Simulation summary

| Crystal | System | Method | Remark | Result |
|---|---|---|---|---|
| the gas-phase reaction ReF → Re + F | - | PBE0-D3(BJ) | a ground state's spin is unsure | bond dissociation enthalpy at 298 K 405.9 kJ/mol; reaction entropy at 298 K and 1 bar 95 J/(mol K) |
| scandium-doped Hf0.5Zr0.5O2, antipolar orthorhombic phase (Pbca), 6.25% of cation sites doped, 1.56% of oxygen sites vacant as compensation | epitaxially strained to the (001) plane of the polar phase at +2% biaxial strain, in its own lowest-energy orientation, single Hf15Zr15Sc2O63 SQS | LDA | not checked against measurements | energy relative to the polar Pca21 film -24.8 meV per formula unit |
| HF-mediated Ge–O cleavage of Ge(OH)3-OSi(OH)3 in water (cluster model for the oxide of SiGe) | with 3 extra explicit water molecules and 1 M etchant, via an associative route | ωB97M-V/C-PCM//B3LYP-D4 | this method missed its lab check | Gibbs energy barrier at 25 °C (largest rise from the reactants or any minimum reached first) 30.7 kJ/mol; log10 of the Eyring rate per bond in s⁻¹ (25 °C, 1 mol/L of etchant) 7.4 |
| gaseous RhH(CO) | name: carbonylhydridorhodium | ωB97X-D3(BJ) | - | Rh-H distance 1.518 Å; Rh-C distance 1.780 Å; C-Rh-H angle 81 degrees |